With HSE, we obtain for Br_i diffusion in tetragonal GeO2 (path: the lowest for long-range travel, charge -1) (remark: a rival form or path lies close; not checked against measurements) a pressure derivative of the migration barrier, dE_m/dP of 0.9 Å3, a rate of change of the diffusion barrier with equibiaxial tensile strain in the (001) plane of -150 meV/%, a lowest (signed) strain coefficient of the migration energy among orientations, under uniaxial tension along [100] of -52 meV/% and a max. dE_m/dε over orientations (uniaxial stress ∥ [100], tensile ε > 0) of -30 meV/%.